DFT results

| Formula | Space group | Functional | Result |
|---|---|---|---|
| triclinic RbKFeO₃ | P1̄ | r²SCAN+U | max. atomic-sphere spin moment ms 3.13 μ_B |
| orthorhombic Cs₂Li₁₄Pb₃O₁₄ | Immm | r²SCAN + SOC | VB spin splitting 0.00 meV; linear-in-k valence-band spin-splitting parameter 0.00 eV Å; spin splitting of the conduction band 0.00 meV; conduction-band spin-splitting constant α 0.00 eV Å |